formula & symmetry & functional & remark & ΔHf [eV atom⁻¹] \\
\hline
VTaO5 & No. 11 & DFT (PBEsol) & - & -2.59 \\
MnK2Te2 & No. 72 & PET-OMat-S (machine-learned potential) & - & -0.78 \\
ordered InSe0.75S0.25 & No. 160 & PBE+D3(BJ) & - & -0.50 \\
VMg2Br6 & No. 162 & DFT (PBEsol) & - & -1.33 \\
BiGaCu2 & No. 187 & SevenNet-l3i5 (machine-learned potential) & - & 0.08 \\
PbSi4C4Sn & No. 160 & PET-OMat-S (machine-learned potential) & doubtful: it includes the strain energy of another functional's geometry & -0.05 \\
GaAlO3 & No. 161 & DFT-LDA & doubtful: it includes the strain energy of another functional's geometry & -2.83 \\
RuTaN & No. 129 & DFT (PBE) & - & -0.57 \\